When C3H12AlN in R3m (at p = 2 GPa) is calculated with HSE06+D3, the atomic volume is 8.2 Å3/atom. We ran r²SCAN on SrMg2NiF8 in P2/m (parallel spin configuration) and found that its atomic volume is 12.8 Å3/atom. We ran EAM (force field) on Ti4MoCu3 in P4/mmm ([100] axis strained uniaxially by -2.4%) and found that its atomic volume is 15.2 Å3/atom. When Sr2SiS4 in P2_1/m is calculated with MS-B86bl, the atomic volume is 25.8 Å3/atom.